According to GGA-PBE, CaTiF$_6$ (Fm$\bar{3}$m) has a theoretical E$_g$ (direct) of 4.74 eV.

At the r²SCAN level, NaTiSb (P4/nmm) shows a mean atomic volume of 25 Å3/atom.